{"formula": "CaBeZnAs2", "sg": "P2/m", "xc": "r2SCAN+rVV10", "average volume per atom [Å3/atom]": 19}
{"formula": "tetragonal Ca4LaO5", "sg": "I4/mmm", "xc": "r²SCAN", "average volume per atom [Å3/atom]": 15}
{"formula": "monoclinic AgCuZnBr4", "sg": "Pc", "xc": "GGA-PBEsol", "average volume per atom [Å3/atom]": 27}
{"formula": "trigonal KAlPH", "sg": "P3m1", "xc": "r2SCAN+rVV10", "average volume per atom [Å3/atom]": 20}
{"formula": "tetragonal ThOsIrSiP", "sg": "P4/nmm", "xc": "r²SCAN", "average volume per atom [Å3/atom]": 17}
{"formula": "rhombohedral TlLuS2", "sg": "R3m", "xc": "r2SCAN+rVV10", "average volume per atom [Å3/atom]": 25}
{"formula": "monoclinic TlHf2Te4", "sg": "C2/m", "xc": "r2SCAN+rVV10", "average volume per atom [Å3/atom]": 33}
{"formula": "tetragonal EuScBi", "sg": "I4/mmm", "xc": "r2SCAN+rVV10", "average volume per atom [Å3/atom]": 30}